rev-vdW-DF2 run on cyclo[CH2CH2CH2CH2CH2CH2]* on Mo(321) (remark: this method missed its lab check) finished: chemisorption or physisorption energy (negative if bound) = -0.70 eV, formation energy ΔE_f with respect to gaseous CH4 and H2 = 3.12 eV
DFT (PBEsol) run on F on O's site in a stack of amorphous SiO2 between TaN(001) electrodes with 4.0 more O per nm², 2.5 Å from the electrode's outer plane at interface 1, at a site bonded to 1 Si + 1 Ta, 8.0×10¹³ per cm² (remark: one site in one model) finished: number of electrons the electrode gains from the defect, from Bader analysis = 0.46, net atomic charge of F from Bader analysis = -0.86 e
optB88-vdW//rev-vdW-DF2 run on the reaction Ta(N(CH3)2)(NH)* → Ta(N(CH3)2)N* + H* on N-terminated ε-TaN(10-11) (remark: this method puts whole depositions too far uphill) finished: ΔE of reaction with adsorbates at infinite separation = -0.77 eV
r2SCAN-D4//ωB97X-D3(BJ) run on polar dissociation of an isolated CH3I molecule to CH3⁺ and I⁻ by electron impact (remark: not checked against measurements) finished: thermochemical threshold E_th(0 K) = 9.36 eV
HSE06 ΔSCF on r2SCAN+rVV10 geometries run on α-cristobalite SiO2(101) with 4.9 single silanols per nm², Ti atom (bonded to 4 Br, and to O of the surface) of intact adsorbed TiBr4, coverage 0.61 per nm² (remark: not checked against measurements; less sure for a transition metal in a compound) finished: Ti 2p3/2 chemical shift referenced to the titanium atom bonded to 4 Br in the free TiBr4 molecule = -0.57 eV
scalar-relativistic PBE0 run on N + Hf system (two neutral atoms in free space), lowest electronic state found, relative to the separate atoms (remark: not checked against measurements; lacks spin-orbit coupling, which matters here) finished: interaction potential at an internuclear distance of 1.4 Å = -1.763 eV, interaction potential at an internuclear distance of 1.5 Å = -4.127 eV
ωB97M-V/SMD//B3LYP-D4 run on aqueous cleavage of the Si-O bond of SiF2-O in the ring SiF2O(SiH2O)3 (a cluster model of SiO2) by HF, 3 further explicit waters, etchant at 1 mol/L, associative path (remark: this method missed its lab check) finished: Δ‡G at 25 °C (greatest increase from the reactants or any preceding local minimum) = 42.1 kJ/mol, log₁₀(k_TST/s⁻¹) per bond (25 °C, [etchant] = 1 M) = 5.4, log10 k_Eyring (second order, per bond, k in L mol⁻¹ s⁻¹, dilute limit, 25 °C) = 5.4
HSE06 hybrid DFT run on Nb on W's site in free-standing monolayer WSe2 (2H) under 4% biaxial tension (remark: such sites, shapes and spins missed their lab check) finished: d(Nb–Se) to the nearest neighbour at q = -1 = 2.60 angstrom, Bader partial charge on the Nb atom, cell charge -1 = 1.52 e